{"compound": "NbWO4", "space_group": "I41md", "system": "neutral tungsten-site vacancy (VW), 36 atoms per supercell", "method": "GGA-PBEsol", "DOS within ~0.4 eV of E_F [states/eV per atom]": 0.316}
{"compound": "La14InSn", "space_group": "P4/mmm", "system": "neutral lanthanum-site vacancy (VLa) (site 1 of 5), 32 atoms per supercell, pure elements as reference", "method": "PET-MAD-S 1.6 (machine-learned potential)", "formation enthalpy [eV]": 1.07}
{"compound": "LaY5As6", "space_group": "C2/m", "method": "r²SCAN", "volume [Å3/atom]": 25.6}
{"compound": "BaScAs", "space_group": "P4/nmm", "system": "antimony replacing arsenic (SbAs), 1 of 8 replaced", "method": "optB88-vdW", "remark": "doubtful: it includes the strain energy of another functional's geometry", "substitution energy E_sub [eV]": 0.66}
{"compound": "Au5Ag4In6", "space_group": "Cm", "system": "Ge substituting for In (site 1 of 6), 1 in 18", "method": "HSE06", "substitution energy E_sub [eV]": 0.56}
{"compound": "AgMnTiS4", "space_group": "Imma", "system": "lead replacing silver (PbAg), 1 of 4 replaced", "method": "GGA-PBEsol", "cell parameter a [angstrom]": 7.145, "b lattice parameter [angstrom]": 7.212, "unit-cell parameter c [angstrom]": 10.35, "average bond length at the dopant site (4 nearest neighbors) [angstrom]": 2.621, "ΔV_atom/V_atom [%]": 4.271}
{"compound": "AuNiSb", "space_group": "F-43m", "system": "mercury replacing gold (HgAu), 1 of 8 replaced", "method": "r²SCAN", "cell parameter a [angstrom]": 6.052, "average bond length at the dopant site (4 nearest neighbors) [angstrom]": 2.618, "ΔV_atom/V_atom [%]": 0.969}
{"compound": "Zr6NbRh5", "space_group": "C2/m", "system": "scandium replacing zirconium (ScZr) (next to 2 Nb and 6 Rh), 1 of 12 replaced", "method": "GGA-PBEsol", "substitution energy E_sub [eV]": -0.19}